Simulation summary

In2GaAlO6 (Cm, monoclinic)
functional: PBEsol
average bond length from Ga to its 4 closest atoms: 1.850 Å
average bond length from In to its 4 closest atoms: 2.148 Å

BiSb3 (R3m), Ge substituting for Sb (next to 6 Sb), 1 in 21
functional: PBEsol
substitution energy E_sub: 0.3 eV